First-principles data

According to HSE06, monoclinic K₂PtN₃O₆Cl₃ in P2₁/m has a theoretical band gap of 4.07 eV.